Computed values

barium nonahydridorhenate in P6_3/mmc
functional: HSE06
calculated band gap: 5.03 eV

Am1 Br3 Tl1 in Cmcm
functional: HSE06
calculated band gap: 1.64 eV